r²SCAN gives M'-yttrium tantalate (remark: doubtful: it includes the strain energy of another functional's geometry) an energy relative to the P-4m2 structure of -241.5 meV/atom. GGA-PBEsol predicts that an isolated sheet of ZrSSe has a calculated smallest direct gap of 1.184 eV. PET-OMat-S (machine-learned potential) gives InZn3PAs2 (space group P-6m2) (remark: without LO-TO splitting) a highest zone-center phonon of 335 cm-1. HSE03 predicts that an isolated sheet of copper(I) sulfate has an electron affinity of 2.78 eV. GGA-PBEsol gives InGa3O6 (space group R3) (-2.4% biaxial strain in the (0001) plane) an energy relative to the unstrained cell of 16.93 meV/atom and a mean in-plane stress, positive in tension of -10.73 GPa. WC gives MnBr2 (space group C2/m) (at 4.5 GPa) a largest spin moment on one atom of 4.226 μB. Measurements on MnBr2 (trigonal, P-3m1) at ambient pressure find an ordered moment of 5 μB (for Mn, 1.35 K). r2SCANh gives cesium manganese iodide (space group P6_3/mmc) a calculated band gap of 3.83 eV. DFT-LDA gives Au2InGaO4 (space group C2/m) (remark: doubtful: it includes the strain energy of another functional's geometry) a formation energy of -1.33 eV/atom. PET-OMat-S (machine-learned potential) gives Hg4CuP3 (space group P-6m2) (P = 1 GPa) a volume of 21.5 Å³/atom. GGA-PBE predicts that wurtzite beryllium sulfide (P = 5 GPa) has a static dielectric constant of 7.0. PBE+U gives sodium barium orthovanadate (space group P3m1) a formation energy of -2.74 eV/atom. EAM (force field) gives alpha-Ti (space group P63/mmc) (-2.4% biaxial strain in the (0001) plane) an energy relative to the unstrained cell of 13.50 meV/atom and a mean in-plane stress, positive in tension of -5.487 GPa. GGA-PBE predicts that MgZnSe2 (space group R-3m) (-1% uniaxial strain along [0001]) has an energy relative to the unstrained cell of 0.707 meV/atom and a uniaxial stress, positive in tension of -1.057 GPa. PET-MAD-S 1.6 (machine-learned potential) gives Hf5CN4 (space group R-3m) a bulk modulus of 224 GPa. GGA-PBEsol predicts that Al2ZnCGe (space group P3m1) (P = 8 GPa) has a calculated band gap of 0.00 eV. GGA-PBE predicts that SrKCO3F (space group P-6m2) (+0.75% strain applied along the [0001] axis) has an energy relative to the unstrained cell of 0.249 meV/atom and a uniaxial stress, positive in tension of 0.621 GPa.